r2SCAN ΔSCF on r2SCAN+rVV10 geometries predicts that a surface Cu atom (bonded to 9 Cu, and to In of the adsorbate; level with the adsorbate-free surface's top heavy atom; one of 3 alike) beside intact adsorbed (3-dimethylaminopropyl)dimethylindium on bare Cu(111) surface (surface coverage 1.14 nm⁻²) (remark: its lab check passed, but had no case like this; partly dissociated, with a bond stretched by over 18%; at best metastable, as a reacted form is lower) has a Cu 2p3/2 binding energy (referenced to the Fermi level, calibrated to one measured line) of 932.66 eV, a ΔBE(Cu 2p3/2) vs. the substrate peak of -0.14 eV, an initial-state contribution to the substrate-referenced copper 2p3/2 binding-energy shift of -0.19 eV and a final-state relaxation term in BE(Cu 2p3/2) − BE(substrate Cu 2p3/2) of 0.05 eV.
DFT-r2SCAN gives Ru migration by the interstitial mechanism in ZrSiO4 (I41/amd) (path: the lowest for long-range travel, charge +1) (remark: a change of spin could lower the barrier; a rival form or path lies close; the supercell may bias an open shell's anisotropy; not checked against measurements) a migration barrier at a hydrostatic volumetric strain of -1.5% of 1.380 eV, a migration barrier at a hydrostatic volumetric strain of +1.5% of 1.279 eV, a migration energy at -2% biaxial strain in the (001) plane of 1.520 eV, a migration energy at +2% biaxial strain in the (001) plane of 1.104 eV, a diffusion barrier for the most favourable orientation under uniaxial [100] loading, strain -1% of 1.412 eV and a diffusion barrier for the most favourable orientation under uniaxial [100] loading, strain +1% of 1.311 eV.
DFT-r2SCAN predicts that a Ga atom (bonded to 4 O; 3.41 Å from the defect) at an O vacancy holding one H (charge +1; as H on metal; the missing O was bonded to 1 In and 2 Zn; nearest metals Zn at 1.9 Å, Zn at 1.9 Å, In at 2.8 Å, Ga at 3.2 Å and Ga at 3.4 Å) in a-InGaZnO (In:Ga:Zn = 1:1:2) (remark: such values missed their lab check; a learned potential made the glass) has a ⁷¹Ga quadrupole coupling C_Q (eQV_zz/h) of -8.9 MHz and an electric-field-gradient (EFG) asymmetry η of 0.44.
ωB97X-D3(BJ) predicts that the product complex of the gas-phase silylation Sc(Me-amd)Cp2 + SiH4 → Sc(SiH3)Cp2 + HMe-amd (singlet; HMe-amd: N,N'-dimethylacetamidine, Me-amd: N,N'-dimethylacetamidinate) has a d(H–N) for the bond formed by the reaction of 1.02 angstrom and a H–N Mayer BO (bond made in the reaction) of 0.91.
RPBE//rev-vdW-DF2 gives the decomposition of SiI3OCH3* to SiI2OCH3* + I* over silicon-terminated NbSi2(10-12) with preadsorbed oxygen (11.7 atoms/nm²) (periodic surface cell of 1.53 square nanometres) (remark: the surface itself rearranges; the layer rearranges into a lower form than its reference; the layer rearranges into a higher form than its reference, and a lower one may exist; the layer has a lower arrangement that the search missed; may include a further rebuilding of the surface) an activation energy of the reverse reaction from the separately adsorbed products of 1.64 eV.
HSE06 ΔSCF on r2SCAN+rVV10 geometries gives a C atom (in C10H10O3Y; bonded to H, 2 C and Y; C-C 1.40 Å, C-Y 2.64 Å) of the adsorbed product of the step O-Y(C5H5)2* + O3 → O-Y(C5H5)(C5H5O3)* (earlier: YCp3 binds at O-H and loses Cp as CpH) on α-cristobalite SiO2(101) slab with single (Q3) silanols at a coverage of 4.9 nm⁻² (surface coverage 0.61 nm⁻²) (remark: not checked against measurements; the product may have lower forms) a core-level C 1s binding-energy shift (relative to C bonded to H, 2 C and Y in gaseous YCp3) of 0.80 eV.
r2SCAN+rVV10 gives a neutral Si atom on As's site in clean (110) face of AlAs (1.36 nm² simulation cell) (remark: this method missed its lab check; includes a rearrangement of the surface) an E_seg(6→2), negative = favourable of -0.24 eV.
r2SCAN+rVV10//rev-vdW-DF2 predicts that RhH(PF3)4 on PF3-precovered Rh(111) (1.9 PF3/nm²) (periodic surface cell of 1.57 square nanometres) (remark: the same calculation in rev-vdW-DF2 missed its lab check on clean surfaces; the slab's lower magnetic state isn't used) has an energy of adsorption (negative = exothermic) of -3.02 eV.